Task: estimate the r2SCAN result for FePdAu intermetallic [Cmcm, no. 63].
Answer: Fermi-level density of states 0.69 per eV per atom

Task: estimate the r2SCAN result for NiRhCu4 intermetallic [P4/mmm, no. 123].
Answer: Fermi-level density of states 0.63 per eV per atom